Calculated properties

Q: What does rev-vdW-DF2 give for SnGeTe2 [Pmn21]?
A: The formation enthalpy is -0.16 eV per atom.